Calculated properties

r2SCAN+rVV10 gives the band of the Si-O stretch of OH bonded to Si (mixed with the bend of OH bonded to Si; motion of the slab's own bonds; the lower in wavenumber of 2 such; 2 modes per cell) at the reacting site before the step B-O-H* + Hf(NMe2)4 → B-O-Hf(NMe2)3* + HNMe2 (earlier: BCl3 binds at O-H and loses Cl as HCl, then H2O replaces the grafted group's Cl with OH, releasing HCl (twice)) on α-cristobalite SiO2(101) slab bearing 4.9 single silanols (≡Si-OH) per square nanometer of surface (slab model with a cell area of 1.6 nm²) (remark: such values missed their lab check in r2SCAN+rVV10) a ν̃_harm of the band's lowest-wavenumber component of 940 cm-1 and an ω_harm (highest mode of the band) of 949 cm-1.
r2SCAN+rVV10 gives the band of the bend of CH bonded to two C (mixed with the C-C stretch of CH bonded to two C; the 3rd highest in wavenumber of 7 such; 2 modes per cell) at the reacting site after the step Si-H* + CoCp2 → Si-C5H5* + CoH(C5H5) on H–Si(100)(2×1) with one Si–H bond per dimer atom (slab model with a cell area of 1.2 nm²) (remark: the product may have lower forms) a ν̃_harm of the band's lowest-wavenumber component of 1101 cm-1 and an ω_harm (highest mode of the band) of 1130 cm-1.